Simulation summary

compound & system & theory & remark & piezoelectric strain constant d$_{33}$ [pm/V] & piezoelectric strain constant d$_{31}$ [pm/V] & piezoelectric strain constant d$_{15}$ [pm/V] & d$_{33}$,f of a substrate-clamped film along the c axis [pm/V] \\
\hline
Sc-doped wurtzite GaN with Sc on 8.33% of cation sites & single-domain, fully relaxed Ga$_{44}$Sc$_{4}$N$_{48}$ supercell, one special quasi-random structure & HSE06 & the same calculation in r2SCAN+rVV10 missed its lab check & 3.8 & -1.8 & -3.0 & 2.73 \\